* Au(111)/LiH(100) stack: r²SCAN+rVV10 (remark: this method failed a lab check: work of separation) work of separation W_sep 0.741 J m-2
* CdF₂(110)/ZnTe(110) stack: r²SCAN+rVV10 work of separation W_sep 0.513 J m-2, shortest interfacial contact distance 1.91 Å, interface dipole -1.19 eV
* Mo(110) on a HfC(110) (rock salt type) substrate: r²SCAN+rVV10 work of separation W_sep 4.91 J m-2, Wad (capped at 2γ_metal) 4.91 J m-2, contact angle θ 62.8 °, metal–substrate distance 1.78 Å
* Fm-3m Cu(110) on P3221 SiO2(01-11): r²SCAN+rVV10 with HSE06 band edges (remark: this method failed a lab check: a barrier's change between two metals on one substrate) electron Schottky barrier 3.49 eV, hole Schottky barrier 4.38 eV; vs experiment: Cu on SiO2 (amorphous): Schottky barrier for electrons 3.8 eV (film, metal Fermi level to SiO2 conduction band edge, MOS structure)
* I-42d ZnSiAs2(110) on F-43m CuCl(110): r²SCAN+rVV10 with HSE06 band edges valence band lineup (ZnSiAs₂ measured from CuCl) 0.699 eV, conduction band lineup (ZnSiAs₂ measured from CuCl) 0.0294 eV
* orthorhombic magnesium germanium nitride [#33], partner: Ag(111), face: (1 1 0): r²SCAN+rVV10 interfacial adhesion work W_adh with Ag(111) at the r²SCAN+rVV10 level 1.42 J m-2, ratio of work of adhesion to work of cohesion for the interface with Ag(111) (DFT, r2SCAN+rVV10) 0.60, excess energy per unit area of the interface with silver (111) at the r²SCAN+rVV10 level 2.31 J m-2
* TaN(101̄1) (P6̄m2)/cubic ZnS(110) stack: r²SCAN+rVV10 (remark: this method failed a lab check: work of separation) work of separation W_sep 2.58 J m-2
* Fd-3m ScNi2(100) on Pna21 ZnSiN2(100): r²SCAN+rVV10 shortest interfacial contact distance 1.95 Å, interface dipole -1.22 eV
* Hf(0001)/TaC(100) stack: r²SCAN+rVV10 work of separation W_sep 3.68 J m-2, shortest interfacial contact distance 2.25 Å, work function difference (Hf minus TaC) 0.999 eV
* Er contact to Ga₂AsSb(110): r²SCAN with HSE06 band edges (remark: this method failed a lab check: a barrier's change between two contacts on one III–V crystal; this method failed a lab check: a barrier's change between two nitrides or other such compounds on Si or Ge; 4f levels left out) electron Schottky barrier 0.0453 eV, hole Schottky barrier 0.366 eV
* Ir(001) on Nb2O5(100) (B-type pentoxide structure): r²SCAN+rVV10 with HSE06 band edges electron Schottky barrier 1.14 eV
* Re(101̄0) contact to 1L-WS₂: r²SCAN+rVV10 energy per unit area to separate the interface into unrelaxed slabs 1.49 J m-2, interlayer spacing at the contact 2.31 Å, WF of the contact 4.80 eV, vacuum-level shift ΔE_vac upon sheet adsorption -0.269 eV
* Fm-3m TiN(100) on Fm-3m BaTe(100): r²SCAN+rVV10 shortest interfacial contact distance 3.15 Å, interface dipole 0.0465 eV
* a-SiO₂/(Na,Ba)Ox/a-HfO₂ (Na:Ba = 75:25 in the interlayer): r²SCAN (remark: a learned potential made the glass) shift in threshold voltage -1.51 V, thickness increment Δt 2.00 Å, formation energy per cation from the crystalline oxide -1.28 eV
* RhSi(100)/In₂O₃(100) stack: r²SCAN+rVV10 shortest interfacial contact distance 1.62 Å
* Zr₉O₁₀ [#38]: r²SCAN formation enthalpy -3.0 eV atom⁻¹
* film of NaBr(100) on LaOS(201): r²SCAN+rVV10 with HSE06 band edges valence band lineup (NaBr measured from LaOS) -2.88 eV, conduction band lineup (NaBr measured from LaOS) -0.0573 eV
* Fm-3m Au(100) on I4/mmm Y2BiO2(001), fit 3: r²SCAN+rVV10 work of separation W_sep 3.05 J m-2, shortest interfacial contact distance 2.86 Å, work function difference (Au minus Y₂BiO₂) 1.04 eV
* BaPd(010)/AlN(101̄0) stack: r²SCAN+rVV10 (remark: this method failed a lab check: work of separation) work of separation W_sep 1.18 J m-2
* Zr2Ta2GaB6 [Cmmm]: r²SCAN+rVV10 interfacial adhesion work W_adh with Cu(111) at the r²SCAN+rVV10 level 4.16 J m-2
* F-43m CdTe(100) on C2/m CuNbO3(110): r²SCAN+rVV10 work of separation W_sep 0.599 J m-2, shortest interfacial contact distance 2.28 Å, interface dipole -0.600 eV
* BaMoO₄(001)/cubic CdS(100) stack: r²SCAN+rVV10 work of separation W_sep 0.757 J m-2, shortest interfacial contact distance 2.41 Å, interface dipole -0.554 eV
* P63/mmc Co(0001) on F-43m BAs(111)B: r²SCAN+rVV10 with HSE06 band edges (remark: this method failed a lab check: a barrier's change between two metals on one substrate) electron Schottky barrier 1.09 eV, hole Schottky barrier 0.666 eV
* film of BiOI(001) on SnO(001): r²SCAN+rVV10 with HSE06 band edges valence band lineup (BiOI measured from SnO) -2.54 eV, conduction band lineup (BiOI measured from SnO) -0.767 eV